Simulation summary

According to RPBE, an atomically thin sheet of ordered W0.5Mo0.5Te2 (under an in-plane biaxial strain of +0.5%) has an electron affinity (EA) of 3.57 eV. According to MS2, BaSrHf2O6 in Imm2 (remark: doubtful) has a hole effective mass (harmonic mean over directions) of 2.101 m₀. According to DFT-PBEsol, ordered W0.5Mo0.5O2 in Cmmm (under uniaxial strain of +1.5% in the [010] direction) (remark: doubtful: it includes the strain energy of another functional's geometry) has a strain energy per atom of 10.08 meV/atom. According to MACE-MPA-0 (machine-learned potential), CsPd2O3 in R-3m has a Voigt–Reuss–Hill shear modulus of 18.76 GPa, a Hill Young's modulus EH of 50.21 GPa, an elastic tensor component C11 of 92.61 GPa, an elastic tensor component C12 of 46.00 GPa, an elastic tensor component C13 of 28.35 GPa and an elastic tensor component C33 of 79.71 GPa.